r2SCAN gives Pd4PtCu [P2/m] a N(EF) with SOC of 1.31 per eV per atom.